Calculated properties

## hydroxylated alpha-Al$_{2}$O$_{3}$ (0001) carrying 15.3 × 10¹⁴ bridging OH/cm², band of the rock of CH3 bonded to Si (mixed with the bend of OH bonded to two Al; 4 modes per cell) at the reacting site before the step O-H* + O-SiMe2(NMe2)* → (O)2SiMe2* + HNMe2 (earlier: SiMe2(NMe2)2 binds at O-H and loses NMe2 as HNMe2), cell covering 1.4 square nanometres
r²SCAN+rVV10 results
remark: such values missed their lab check in r2SCAN+rVV10
harmonic wavenumber of the lowest mode in the band: 743 cm-1
harmonic wavenumber of the highest mode in the band: 833 cm-1

## Ir(111), with a quarter layer of O in fcc hollows (2×2), band of the skeletal bend at CH bonded to two C and Ru (mixed with the antisymmetric Ru-C stretch of CH bonded to two C and Ru; skeletal bend at C bonded to two C, Ir and Ru; the lower in wavenumber of 2 such; 4 modes per cell) at the reacting site after the step RuCp2 → C10H9Ru* + H* (RuCp2 dissociates at a C-H bond of a ring), 1.0 nm² cell
r²SCAN+rVV10 results
remark: such values missed their lab check in r2SCAN+rVV10; the product may have lower forms
harmonic wavenumber of the lowest mode in the band: 570 cm-1
harmonic wavenumber of the highest mode in the band: 615 cm-1

## α-cristobalite SiO2(101) with 4.9 single silanols per nm², band of the bend of CH bonded to two C and Hf (mixed with the C-C stretch of CH bonded to two C and Hf; the 3rd highest in wavenumber of 6 such; 4 modes per cell) at the reacting site after the step O-H* + HfCp2Cl2 → O-Hf(C5H5)2Cl* + HCl, 1.6 nm² cell
r²SCAN+rVV10 results
remark: such values missed their lab check in r2SCAN+rVV10; the product may have lower forms
harmonic wavenumber of the lowest mode in the band: 1081 cm-1
harmonic wavenumber of the highest mode in the band: 1092 cm-1

## amorphous Si$_{3}$N$_{4}$ with 4.3 NH$_{2}$/nm² and 4.3 NH/nm², band of the symmetric N-H stretch of NH2 bonded to Si (2 modes per cell) at the reacting site before the step N-H* + Hf(NMe2)4 → N-Hf(NMe2)3* + HNMe2, cell covering 1.2 square nanometres
r²SCAN+rVV10 results
remark: such values missed their lab check in r2SCAN+rVV10; one small patch, and a learned potential made the glass
harmonic wavenumber of the lowest mode in the band: 3480 cm-1
harmonic wavenumber of the highest mode in the band: 3501 cm-1

## (SH + H)/Ge(100)-(2×1) with one pair on every dimer and all pairs oriented alike along the row, band of the antisymmetric C-H stretch of CH3 bonded to N (the lower in wavenumber of 2 such; 9 modes per cell) at the reacting site after the step S-H* + Hf(NMe2)4 → S-Hf(NMe2)3* + HNMe2, cell covering 1.3 square nanometres
r²SCAN+rVV10 results
remark: the product may have lower forms
harmonic wavenumber of the lowest mode in the band: 2981 cm-1
harmonic wavenumber of the highest mode in the band: 3014 cm-1
harmonic vibrational frequency for an electric field normal to the surface: 2989 cm-1
harmonic IR band position for light polarized parallel to the surface: 3000 cm-1

## hydroxylated m-HfO$_{2}$(001) (7.6 μ-OH per nm²), band of the bend of OH bonded to two Hf (the lower in wavenumber of 2 such; 3 modes per cell) at the reacting site before the step O-H* + O-MoO2Cl* → (O)2MoO2* + HCl (earlier: MoO2Cl2 binds at O-H and loses Cl as HCl), cell covering 1.1 square nanometres
r²SCAN+rVV10 results
remark: such values missed their lab check in r2SCAN+rVV10
harmonic wavenumber of the lowest mode in the band: 760 cm-1
harmonic wavenumber of the highest mode in the band: 781 cm-1

## bare Ru(0001) surface, band of the torsion of CH3 bonded to three Ru (2 modes per cell) at the reacting site before the step AlMe2* → AlMe* + Me* (earlier: AlMe3 monomer dissociates at its bond to Me), cell covering 1.0 square nanometres
r²SCAN+rVV10 results
remark: such values missed their lab check in r2SCAN+rVV10; one Me had left the Al atom beforehand, which the equation doesn't show; other bonds also changed, which the equation doesn't show
harmonic wavenumber of the lowest mode in the band: 477 cm-1
harmonic wavenumber of the highest mode in the band: 481 cm-1

## p(2×2) asymmetric-dimer phase of bare Si(100), band of the N-C stretch of CH2 bonded to C and N (mixed with the C-C stretch of CH3 bonded to C; the lower in wavenumber of 2 such; 2 modes per cell) at the reacting site after the step Hf(NEtMe)4 → Hf(NEtMe)3* + NEtMe*, cell covering 1.2 square nanometres
r²SCAN+rVV10 results
remark: the product may have lower forms
harmonic wavenumber of the lowest mode in the band: 851 cm-1
harmonic wavenumber of the highest mode in the band: 864 cm-1

## bare Mo(110) surface, band of the bend of CH bonded to two C and Co (the 5th highest in wavenumber of 6 such; 2 modes per cell) at the reacting site after the step CoCp(CO)2 → Co(C5H5)(CO)* + CO*, cell covering 1.1 square nanometres
r²SCAN+rVV10 results
remark: such values missed their lab check in r2SCAN+rVV10; the product may have lower forms
harmonic wavenumber of the lowest mode in the band: 906 cm-1
harmonic wavenumber of the highest mode in the band: 922 cm-1